orthorhombic ordered Cs₀.₅Li₀.₅BC₇ in Pmmm, orthorhombic / DFT-LDA / atomic volume: 11.5 Å³/atom
monoclinic Sn₃Y₂N₆ in C2/m, monoclinic / r2SCAN meta-GGA / ΔEf: -0.53 eV/atom
sinhalite (MgAlO₄B) / HSE06 hybrid DFT / theoretical Eg: 6.49 eV
WAs2O7 in C2 / r2SCAN+U / atomic volume: 14.2 Å³/atom
monoclinic ZrMgS₃ in C2/m, monoclinic / r2SCAN meta-GGA / ε_elec from r2SCAN: 6.95
LaNiZn in P-62m / r2SCAN meta-GGA / ΔEf: -0.35 eV/atom
LiBa2IO6 in Fm-3m / r2SCAN meta-GGA / theoretical density: 6.08 g cm⁻³ / energy above the convex hull of competing phases: -43 meV atom⁻¹ / crystal binding energy relative to isolated atoms: 4.42 eV/atom
diopside (calcium magnesium metasilicate) in C2/c, monoclinic / r2SCAN+rVV10 / ΔEf: -3.25 eV/atom [measured: formation enthalpy = -3201.5 kJ/mol, or -3.3181 eV/atom (diopside, 298.15 K)]
monoclinic MoPtO₄ in P2₁/c, monoclinic / r2SCAN+U / ΔEf: -1.37 eV/atom
tetragonal TcAl₁₅Cu₈Ag₈S₃₂ in P4̄, tetragonal / r2SCAN meta-GGA / incompressibility: 81 GPa
Mg3WN4 in I-43m / HSE06 hybrid DFT / theoretical Eg: 2.46 eV
(102) monoclinic ordered OsGe₀.₅Si₀.₅ surface in P2₁, monoclinic / r2SCAN meta-GGA / surface energy σ: 2.09 J/m2
rhombohedral Ta₁₆S₃₁ in R3m, rhombohedral / r2SCAN meta-GGA / atomic volume: 21.2 Å³/atom
triclinic In₁₆AuBa₂₄P₃₁ in P1, triclinic / HSEsol / theoretical fundamental gap including spin–orbit effects: 1.13 eV / theoretical density: 4.94 g cm⁻³ / energy above the convex hull of competing phases: 17 meV atom⁻¹
monoclinic W₁₂Y₅NaO₃₂ in P2/m, monoclinic / HSE06 hybrid DFT / theoretical Eg: 2.51 eV
trigonal TlZrHfB₂ in P3̄m1, trigonal / r2SCAN meta-GGA / theoretical density: 10.68 g cm⁻³ / energy above the convex hull of competing phases: 111 meV atom⁻¹ / crystal binding energy relative to isolated atoms: 5.92 eV/atom / Fermi-level density of states: 0.38 per eV per atom
(001) monoclinic Pb₅Hg₇Ag₂Nb₂S₄ surface in Pm, monoclinic / r2SCAN meta-GGA / surface energy σ: 0.06 J/m2
tetragonal SnGe₁₅Si₈ in P4̄2m, tetragonal / r2SCAN meta-GGA / hydrogenic donor ionization energy ED: 7.3 meV / effective Bohr radius of a hydrogenic donor: 67.8 Å / static permittivity εs in the screened Coulomb potential of a point charge: 14.5
cubic Zr₂₁Sc₆C₂₆ in Fm3̄m, cubic / r2SCAN meta-GGA / atomic volume: 13.3 Å³/atom
CuReO4 in I-4 / r2SCAN meta-GGA / theoretical density: 3.81 g cm⁻³ / energy above the convex hull of competing phases: 37 meV atom⁻¹ / crystal binding energy relative to isolated atoms: 5.20 eV/atom [measured: CuReO4 (phase not stated): density = 5.7 g/cm³]
(110) triclinic Ba₂₄HgHf₅O₃₆ surface in P1, triclinic / r2SCAN meta-GGA / surface energy σ: 0.63 J/m2
Ca2YAgAsBr5 in P-3m1 / r2SCAN+rVV10 / atomic volume: 29.5 Å³/atom
monoclinic AlScLa₂O₆ in P2₁/c, monoclinic / r2SCAN meta-GGA / shear modulus: 97 GPa / Young's modulus: 246 GPa
(101̄1) hexagonal SnNb₂TaC₂ surface in P6₃/mmc, hexagonal / r2SCAN meta-GGA / surface energy σ: 1.70 J/m2
tetragonal NbSiAs in P4/nmm, tetragonal / r2SCAN meta-GGA / ΔEf: -0.64 eV/atom
monoclinic Zr₄BaN₆ in P2/c, monoclinic / r2SCAN meta-GGA / magnetization M: 0.00 μB/atom
monoclinic In₈Sc₇MgTe₁₆ in C2/m, monoclinic / r2SCAN+rVV10 / theoretical density: 5.74 g cm⁻³ / energy above the convex hull of competing phases: 25 meV atom⁻¹ / crystal binding energy relative to isolated atoms: 3.84 eV/atom / Fermi-level density of states: 0.06 per eV per atom
K2LaTh5O11N in P-3m1 / HSE06 hybrid DFT / theoretical Eg: 4.02 eV
In7AlSb8 in F-43m / r2SCAN+rVV10 / ΔEf: -0.20 eV/atom
trigonal IrAl₈In₆TlO₂₄ in P3̄m1, trigonal / r2SCANh / ΔEf: -2.41 eV/atom
Cs2Cu2TiSiO6 in P2/c, (010) surface / HSE06, as a correction to r2SCAN+rVV10 / IP (HSE06): 2.31 eV / hybrid-functional (HSE06) electron affinity at the most stable facet: -0.43 eV
monoclinic ordered TlMg₅Cd₂In₀.₅Al₀.₅Se₈ in Pm, monoclinic / r2SCAN meta-GGA (remark: with spin-orbit coupling) / energy above the convex hull of competing phases: 42 meV atom⁻¹